Calculated properties

HSE06 predicts that Ga(Mg)–Li(Mg) in B1 magnesium oxide (in its lowest form at each charge) (remark: the supercell may bias an open shell's anisotropy; a charge isn't stable at this strain; not checked against measurements) has a formation energy relative to the unstrained crystal at -2% biaxial strain in the (001) plane, most stable orientation, defect charge +1, Fermi energy at the valence band edge of -9 meV and a change in defect formation energy at -1% strain under uniaxial stress along [110] for charge state +1, most favorable orientation, Fermi level at the VBM of 19 meV.